DFT results

* MgC2S2O6F6 in R-3, No. 148: r2SCAN+rVV10 volume 12.6 Å³/atom
* La2Cu2O2SeS in P4mm, No. 99: DFT (r2SCAN) volume 17.5 Å³/atom